DFT results

- tetragonal HfTaAg in P4/nmm: PBEsol formation energy -0.07 eV per atom
- triclinic SrCaCl2Br2 in P-1: BLYP (remark: doubtful: it includes the strain energy of another functional's geometry) formation energy -2.38 eV per atom
- tetragonal W4PdSi5 in P4/mmm: PET-MAD-S 1.6 (machine-learned potential) formation energy -0.03 eV per atom
- trigonal Hf2CN4 in P-3m1: PBEsol formation energy -1.26 eV per atom